Calculated properties

We ran DFT-PBEsol on Si₆Ge₅Sn in P3m1 and found that its lattice constant a is 3.974 Å and its lattice constant c is 19.49 Å.

We ran DFT-PBE on Al2AsSb in R3m and found that its lattice constant a is 4.229 Å and its lattice constant c is 20.77 Å.

We ran DFT-r2SCAN on Ge₃SiO₈ in C2 and found that its lattice constant a is 7.050 Å, its lattice constant b is 7.043 Å and its lattice constant c is 7.022 Å.

We ran PBE+D3(BJ) on 4H-tin disulfide in P6₃mc and found that its lattice constant a is 3.663 Å, its lattice constant c is 11.62 Å, its density is 4.498 g/cm³, its mean distance to the nearest neighbour is 2.579 Å and its mean spacing of the layers is 5.810 Å. In experiments on it, a = 3.645 Å (4H). In experiments on SnS2 (P-3m1), the density is 4.6 g/cm³ (specific gravity relative to water).

We ran DFT-PBE on Ga₂AlP₂Sb in P3m1 and found that its lattice constant a is 4.058 Å, its lattice constant c is 9.961 Å, its density is 4.093 g/cm³, its mean distance to the nearest neighbour is 2.428 Å and its shortest distance between two atoms is 2.383 Å.

When Sc-site Mn (site 1 of 3) in Sc₅InN₆ in Cmmm (substitution level 1/10) is calculated with DFT-r2SCAN, the lattice constant a is 4.532 Å, the lattice constant b is 13.48 Å, the lattice constant c is 4.530 Å, the mean distance from the doped site to its 6 nearest neighbours is 2.216 Å and the change in volume per atom is -1.347 %.

We ran DFT-PBEsol on Cu-site Pb in copper aluminum ditelluride in R3̄m (substitution level 1/7) and found that its lattice constant a is 4.002 Å, its lattice constant c is 19.54 Å, its mean distance from the doped site to its 6 nearest neighbours is 3.015 Å and its change in volume per atom is 4.191 %.

When In2GaAl2As5 in Cm is calculated with DFT-PBEsol, the lattice constant a is 13.68 Å, the lattice constant b is 4.126 Å, the lattice constant c is 10.10 Å, the density is 4.874 g/cm³, the mean distance to the nearest neighbour is 2.485 Å and the β of the conventional cell is 119.5 °.

When P-site S in NaSnP in Cmc2₁ (at a (101̄0) biaxial strain of +1% (ordered structure's axes), site fraction 1/8) is calculated with DFT-PBE, the lattice constant a is 3.971 Å, the lattice constant b is 6.792 Å, the lattice constant c is 11.86 Å, the mean distance from the doped site to its 6 nearest neighbours is 2.837 Å and the change in volume per atom is 0.077 %.

We ran DFT-PBEsol on C-site S in VNbC₂ in P6̄m2 (substitution level 1/18) and found that its lattice constant a is 2.948 Å, its lattice constant c is 5.541 Å, its mean distance from the doped site to its 6 nearest neighbours is 2.342 Å and its change in volume per atom is 2.034 %.

We ran DFT-r2SCAN on Ag3Zn3Sn2 in Pmm2 and found that its lattice constant a is 4.473 Å, its lattice constant b is 5.949 Å and its lattice constant c is 5.609 Å.

We ran DFT-PBE on zinc tin nitride in R3m and found that its lattice constant a is 3.423 Å, its lattice constant c is 16.62 Å, its density is 6.267 g/cm³, its mean distance to the nearest neighbour is 2.064 Å and its shortest distance between two atoms is 2.036 Å.